First-principles data

When TeO3 (space group Pnna) is calculated with r²SCAN, the electrons per atom (filled shells, Te 5s) is 0.7, the band centre from the valence band top (filled shells, Te 5s) is -9.97 eV, the electrons per atom (filled shells, Te 5p) is 1.3, the band centre from the valence band top (filled shells, Te 5p) is -5.45 eV, the electrons per atom (filled shells, O 2p) is 4.9 and the band centre from the valence band top (filled shells, O 2p) is -2.34 eV.